With HSE06, we obtain for Cs2LiAgThO4 [Cm, monoclinic] (lattice fixed to that of Rb2LiAgThO4) a lowest zone-center optical phonon frequency (negative if imaginary) of 53.07 1/cm.

Calculations on Zr2Si3C5 [I-4m2, tetragonal] with r²SCAN yield a theoretical density of 4.306 g/cm³, an average distance from each atom to its closest neighbor of 1.989 Å, a unit cell dimension a of 3.249 Å, a unit-cell parameter c of 23.88 Å and a mean Zr-site bond distance (CN = 4) of 2.154 Å.

Calculations on TiCu2Pd [P4/mmm, tetragonal] with HISS yield a calculated energy gap of 0.0 eV.

Calculations on Bi2O2Se [I4/mmm] with HSE06 yield a calculated energy gap of 1.1 eV.